Simulation summary

compound	symmetry	system	theory	remark	result
ScGaO$_3$	R3	Sn$_\text{Sc}$ defect (site 1 of 2), 1 in every 8 substituted	DFT-HSE06	-	lattice constant a 5.170 Å; lattice constant c 14.71 Å; mean distance from the doped site to its 6 nearest neighbours 2.239 Å; change in volume per atom 0.795 %
PtSTe	C2/m	neutral S$_\text{Te}$ defect, calculated in a cell of 36 atoms	r2SCAN+rVV10	-	density of states within about 0.4 eV of the Fermi level 0.248 states/eV per atom
BeCd$_4$Te$_5$	Imm2	-	BEEF-vdW	-	calculated widest gap near the Fermi level 0.993 eV; calculated gap between filled and empty levels 0.993 eV
RbTlO	C2/m	(010) facet, 11.0 Å thin film	DFT-PBEsol	-	ionization potential 3.13 eV
MgIn$_2$Se$_4$	P$\bar{4}$2m	neutral Cu$_\text{i}$ defect, calculated in a cell of 28 atoms	DFT-r2SCAN	-	calculated widest gap near the Fermi level 1.056 eV; calculated gap between filled and empty levels 0.000 eV
SrCuBiSe$_3$	P2$_1$/m	(010) facet, 8.2 Å thin film	optB88-vdW	-	ionization potential 4.69 eV
Y6NiSb2	P-62m	Ta substituting for Y (11-fold site), 1 in 18	DFT-PBEsol	-	density of states within about 0.4 eV of the Fermi level 1.099 states/eV per atom; largest spin moment on one atom 0.000 μB
PdAgSn$_2$	P$\bar{3}$m1	(11$\bar{2}$0) facet, 10.4 Å thin film	DFT-HSE06	doubtful: it includes the strain energy of another functional's geometry	surface energy 0.83 J/m²
CaRhAsF	P4/nmm	-	HISS	-	calculated band gap 0.00 eV
SrRhGe3	I4mm	-	optB86b-vdW	-	density of states within about 0.4 eV of the Fermi level 0.389 states/eV per atom
SnS2	I-42d	Bi substituting for Sn, 1 in 10	PBEsol+D3(BJ)	doubtful: it includes the strain energy of another functional's geometry	substitution energy 1.73 eV
Ga$_6$Se$_5$S	Cm	isolated sheet, 1-layer	HISS	doubtful	electron affinity 3.40 eV